Calculated properties

Within DFT-r2SCAN, a Re-for-In substitution in c-indium oxide (q = +4, 6-fold coordinated In site, host In–O bond lengths 2.13–2.23 Å) is found to have a Bader charge of O (mean over 4 atoms 1.8 Å from the defect's centre) of -1.04 e, a Bader charge of O (mean over 2 atoms 2.1 Å from the defect's centre) of -1.21 e, a Bader charge of In (mean over 6 atoms 3.5 Å from the defect's centre) of 1.93 e, a Bader charge of O (mean over 2 atoms 3.8 Å from the defect's centre) of -1.26 e and a Bader charge of In (one atom 3.9 Å from the defect's centre) of 1.94 e.
Within DFT-r2SCAN, Os interstitial migration in TaSi2 (tantalum disilicide) in P6_222 is found to have a Bader charge of Os (at the transition state) of -1.93 e, a magnetic moment of Os (at the transition state) of 0 μB, a relaxation volume (at the transition state) of 21.6 Å³, a shortest Os-Si distance (at the transition state) of 2.21 Å and a shortest Os-Ta distance (at the transition state) of 2.51 Å.
Within rev-vdW-DF2, a 2-atom Zn cluster on the bare, p(2×2)-reconstructed Si(100) surface with buckled dimers (lowest-lying isomer found, unreacted with the support) (remark: the same calculation in r2SCAN+rVV10 missed its lab check) is found to have a binding energy per atom against isolated adatoms (positive if bound) of 0.01 eV, an energy to detach one atom as an isolated adatom of 0.02 eV, an energy per atom relative to the bulk metal of 0.02 eV and a binding energy per atom against free atoms (positive if bound) of 1.08 eV.
A defect pair of a Hf-for-Al substitution and a Be-for-Al substitution in 2H-aluminum nitride (q = -1, S = 1/2, approximately C1 symmetry) was studied in DD-PBE0 on HSE06 geometries, where its net spin on all the Al atoms equals 0.31 electrons, its net spin on all the Be atoms equals 0.00 electrons, its net spin on all the Hf atoms equals 0.39 electrons and its net spin on all the N atoms equals 0.29 electrons.
Within PBEsol ΔSCF on r2SCAN+rVV10 geometries, a surface Hf atom (bonded to 4 O and 2 F, and to Cl of the adsorbate; 1.0 Å below the adsorbate-free surface's top heavy atom; Hf-O 1.93 to 2.24 Å, Hf-F 2.09 to 2.12 Å, Hf-adsorbate Cl 2.97 Å) beside intact adsorbed AlCl3 on fluorinated m-HfO2(001) with 7.6 bridging F/nm² (adsorbed at a surface density of 0.95 × 10¹⁴ per cm²) (remark: its lab check passed, but had no case like this; one of several forms of this termination; the surface is metastable, as it has a lower form; its calibration, in a metal, may not carry over; less sure for a transition metal in a compound) is found to have a core-level Hf 4f7/2 binding energy (from the vacuum level of the adsorbate-free surface, calibrated to one measured line) of 22.32 eV.
an adatom of C on free-standing monolayer 2H-MoTe2 was studied in dielectric-dependent range-separated hybrid r2SCAN (remark: the same atoms are lower as another defect; a charge is only barely stable; such values missed their lab check), where its transition level above valence band (+2/+1) equals 0.12 eV, its transition level below conduction band (+2/+1) equals 1.78 eV and its transition level relative to the vacuum level (+2/+1) equals -5.27 eV.
Within r2SCAN+rVV10, monolayer Al2Te3 in the α-In2Se3 structure (in a form with both metals fourfold, on the polar form's lattice) (remark: not checked against measurements) is found to have an energy relative to the polar form of 179.02 meV per 5-atom cell.
Zn on Si's site in 3C-SiC in F-43m (3C polytype, charge 0, spin 1, about C3v symmetry, nucleus: Si with 4 C at 1.87 to 1.90 Å, 1.87 Å from the atom with the most spin, mean of 6 alike) was studied in DFT-HSE06, where its net spin on the atom (in its Voronoi cell) equals 0.008 electrons, its net s spin on the atom (in its PAW sphere) equals -0.002 electrons, its net p spin on the atom (in its PAW sphere) equals -0.002 electrons and its net d spin on the atom (in its PAW sphere) equals 0.009 electrons.